* OH-terminated amorphous Al2O3 (7.2 OH nm⁻²), inhibitor layer of trichloro(propyl)silane (bound by Si(nPr)Cl3 + H* → SiC3H7Cl2* + HCl), 1.11 nm² cell: HSE06-D3(BJ)//r²SCAN+rVV10 (remark: r2SCAN+rVV10 missed its lab check on layers' densities and losses; one patch of a glass that a learned potential made; the slab has a lower form) saturation coverage (until sites run out or further molecules gain over 0.8 eV less than the first) 2.7 molecules per nm²
* HfO2/SiO2/(001) Si heterostructure, O atom (bonded to 2 Si at 1.64 to 1.66 Å with an angle of 140°; 5.8 Å from the defect's centre; 1.0 Å into the amorphous SiO2 from the Si/SiO2 interface at the channel's upper face) at interstitial H (charge +1; 0.9 Å into the Si from the Si/SiO2 interface at the channel's upper face) in a stack: HSE06 (remark: one small model of the interface) intrinsic-atomic-orbital (IAO) charge of O (ground state) -0.89 e
* H atom transfer from adsorbed SiHI2 to the Si-terminated (112) surface of tetragonal MoSi2, leaving SiI2*: harmonic transition-state theory on rev-vdW-DF2 (remark: this method missed its lab check on barriers) log10 of the forward rate constant in s⁻¹ (200 °C) 7.3, log10 of the forward rate constant in s⁻¹ (300 °C) 8.1, log10 of the forward rate constant in s⁻¹ (400 °C) 8.8
* 5-coordinated surface site of GaF3 (01-12), reaction Ga(HCOO)3* → Ga vacancy + Ga(HCOO)3(g) at a top Ga atom (originally bonded to 5 F), 2.01 nm² cell: ωB97M-V//r²SCAN+rVV10 (remark: not checked against measurements; a state may be metastable) desorption energy of the etch product 5.17 eV